{"formula": "rutile GeO2", "case": "chromium incorporated on the germanium sublattice, charge +1, spin 1/2, about D2h symmetry, nucleus: Ge with 6 O at 1.86 to 1.92 Å, 3.44 Å from the atom with the most spin, mean of 4 alike", "xc": "DD-PBE0 on HSE06 geometries", "remark": "the isotropic part lacks core polarization", "⁷³Ge isotropic HF parameter a [MHz]": -2.15, "⁷³Ge anisotropic hf coupling A_aniso (A∥ = A_iso + 2A_aniso) [MHz]": -0.13}
{"formula": "isolated Ru adatom on Ir(111) covered with 0.25 ML of O", "xc": "GGA-PBEsol", "remark": "the same calculation in r2SCAN+rVV10 missed its lab check on metal adatoms; the adatom is metastable, as it's lower once it enters or rearranges the surface; the added element's arrangement is assumed", "E_b of the adatom relative to the free atom (negative = bound) [eV]": -6.431}
{"formula": "a-InGaZnO (In:Ga:Zn = 3:2:1)", "case": "O atom (bonded to 2 In and 2 Ga; to 1 In and 2 Ga without the defect; 2.37 Å from the defect) at interstitial H (charge -1; as H on metal; nearest metals Ga at 1.7 Å, Ga at 1.9 Å, Ga at 2.8 Å, Ga at 2.9 Å and In at 3.3 Å)", "xc": "HSE06 on r2SCAN geometries", "remark": "such values missed their lab check; a learned potential made the glass; usually not the lowest form at this charge", "NQCC C_Q for ¹⁷O [MHz]": -2.81}
{"formula": "corundum (Al2O3)", "case": "palladium incorporated on the aluminum sublattice, charge -1, spin 1, about C3 symmetry, nucleus: O with 3 Al at 1.81 to 1.95 Å and 1 Pd at 2.18 Å, 2.18 Å from the atom with the most spin, mean of 6 alike", "xc": "HSE", "isotropic ¹⁷O HFCC [MHz]": -32.0, "¹⁷O anisotropic HFCC A_aniso (A∥ = A_iso + 2A_aniso) [MHz]": -9.04, "nuclear quadrupole coupling constant of ¹⁷O [MHz]": 2.20, "nuclear quadrupole coupling asymmetry η": 0.52, "integrated spin magnetization in the atom's Voronoi volume [electrons]": 0.096, "net s-electron spin within the atom's projector augmented-wave sphere [electrons]": 0.008}